{"formula": "Pt4Ni4Ge3Sn5", "sg": "Pm", "xc": "RPBE", "remark": "doubtful: it includes the strain energy of another functional's geometry", "ΔH_f [eV atom⁻¹]": -0.3}